| compound | symmetry | case | functional | remark | result |
|---|---|---|---|---|---|
| ordered Hf0.25Zr0.75TiGe | Amm2, #38 | - | r²SCAN | - | crystal density 7.190 g/cc; average nearest-neighbor distance 2.730 Å; length of lattice vector a 5.378 Å; length of lattice vector b 5.378 Å; lattice parameter c 14.92 Å; average distance between Hf and its 5 nearest neighbours 2.793 Å |
| Pb2As3O6Br | P2_1/m, #11 | Sn replacing As (site 1 of 3), 1/12 substitution | HSE06 | - | theoretical largest gap near E_F 2.157 eV; theoretical gap between the highest occupied and lowest unoccupied levels 1.465 eV; total spin moment per cell 1 μB |
| HfTi2SnS8 | C2/m | Sb substituting for S (next to 1 Hf and 2 Ti), 1 in 32 | HSE06 | - | electronic DOS in a window of about ±0.4 eV centered on the Fermi energy 0.115 states/eV per atom |
| Hf4Nb2TiC7 | Imm2 | neutral C vacancy (site 6 of 7), 28-atom cell | SG4 | - | electronic DOS in a window of about ±0.4 eV centered on the Fermi energy 0.244 states/eV per atom |
| RhBiSe | P2_13, #198 | (001) surface, film 9.4 angstroms in thickness | MACE-MPA-0 (machine-learned potential) | - | surface energy 0.7 J/m2 |
| In3GaAl2As6 | Pm, #6 | Zn replacing Al (site 2 of 2), 1/4 substitution | r2SCAN+D3(BJ)-ATM | - | energy of substitution 1.2 eV |
| ordered In0.5Ga0.5As0.25Sb0.75 | P3m1, #156 | (11-20) surface, film 4.4 angstroms in thickness | HSE06 | - | theoretical energy band gap 2.1 eV |
| Ir6Te3S | R3 | - | PET-OMAD-S (machine-learned potential) | doubtful: the cell and its end members may not have kept one structure | mixing energy relative to Ir3Te2 and Ir3S2 in the R32 structure 32.63 meV per atom |
| NbNi3 | - | slab model of the (001) surface, approx. thickness 14 Å, Sb instead of the outermost Nb | HSE06 | - | electronic DOS in a window of about ±0.2 eV centered on the Fermi energy 0.383 states/eV per atom |
| Ca2Ni4InSb3 | P-4m2, #115 | neutral Sb on the Ni site (site 2 of 3), 30-atom simulation cell | r²SCAN | - | electronic DOS in a window of about ±0.4 eV centered on the Fermi energy 0.450 states/eV per atom |
| Pt2Al3 | P-3m1, #164 | Pb replacing Al (11-fold site), 1/27 substitution | r2SCAN+rVV10 | - | electronic DOS in a window of about ±0.4 eV centered on the Fermi energy 0.172 states/eV per atom |
| Ag4Cu | P4/nmm | (100) surface, 8.6 Å film | HSE12 | - | electron work function 4.1 eV |
| YFeGe | I4/mmm, #139 | (100) surface, film 8.0 angstroms in thickness | HSE06 | doubtful: it includes the strain energy of another functional's geometry | surface energy 1.4 J/m2 |
| Ti4WMn5 | P4/mmm, #123 | - | PBEsol | without LO-TO splitting | top zone-centre optical mode 319 cm⁻¹ |
| La3Ni3Au3Sn5Sb | P1, #1 | close dopant pair | optB88-vdW | - | electronic DOS in a window of about ±0.4 eV centered on the Fermi energy 0.438 states/eV per atom |
| HfTiO4 | P21 | neutral Hf-on-Ti antisite, 24-atom cell, from the pure elements | SevenNet-l3i5 (machine-learned potential) | - | formation energy -1.7 eV |
| Ru5PdGa6 | Immm | (001) surface, 6.4 Å film | r²SCAN | - | theoretical energy band gap 0.0 eV |
| TiSi2-type titanium digermanide | - | (010) surface, film 6.4 angstroms in thickness | LDA | - | electronic DOS in a window of about ±0.2 eV centered on the Fermi energy 0.484 states/eV per atom |
| Ba2LaO3 | C2/m | - | r²SCAN | - | length of lattice vector a 6.558 Å; length of lattice vector b 11.58 Å; lattice parameter c 3.768 Å; crystal density 6.540 g/cc; average nearest-neighbor distance 2.591 Å; average distance between Ba and its 6 nearest neighbours 2.777 Å |
| CoCu3Al4 | P4/mmm, #123 | (110) surface, film 4.1 angstroms in thickness | PBEsol+DMFT | - | largest local d moment surviving at long times in the paramagnet 0.640 μB; highest instantaneous on-site magnetic moment of the d electrons 1.440 μB; mass enhancement m*/m 1.759 |
| CaNi4Ge6 | I-42m, #121 | (100) surface, film 9.4 angstroms in thickness | r²SCAN | - | electronic DOS in a window of about ±0.2 eV centered on the Fermi energy 0.514 states/eV per atom |
| NbMoSSe3 | Pmm2, #25 | neutral Se on the S site, 24-atom simulation cell | r2SCAN+D3(BJ) | - | electronic DOS in a window of about ±0.4 eV centered on the Fermi energy 0.451 states/eV per atom |
| Sc3As2Te | P63/mmc | - | r²SCAN | - | electronic DOS in a window of about ±0.4 eV centered on the Fermi energy 0.299 states/eV per atom |
| InBSb2 | P3m1, #156 | (11-20) surface, film 8.1 angstroms in thickness | r²SCAN | - | theoretical smallest valence-to-conduction band gap at the same k-point 0.682 eV |